1. sapphire (aluminum(III) oxide), C-N pair (C(Al)–N(O)), charge +1, spin 1/2, about C1 symmetry, nucleus: N with 1 C at 1.33 Å and 2 Al at 2.05 to 2.13 Å, part of the defect and with the most spin: HSE06 (remark: this charge is never the stable one) integrated p spin density inside the atomic PAW sphere 0.431 electrons
2. gaseous Te(CF3), name: (trifluoromethyl)tellurium: r²SCAN-D4//ωB97X-D3(BJ) (remark: not checked against measurements) vertical IE 9.32 eV, adiabatic ionization energy 9.15 eV, vertical electron affinity 2.43 eV, EA (adiabatic) 2.56 eV, vertical detachment energy of the anion 2.65 eV